Computed values

Q: What does DD-PBE0 on HSE06 geometries give for Si on Hf's site in HfO2 (Pca21) (charge +1, spin 1/2, about C1 symmetry, nucleus: Hf with 7 O at 2.00 to 2.72 Å, 2.72 Å from the atom with the most spin) (remark: the electron may be partly the host's own; the isotropic part lacks core polarization)?
A: The Hf-177 isotropic HFCC is -4.89 MHz and the b(¹⁷⁷Hf) in A∥ = a + 2b is 0.21 MHz.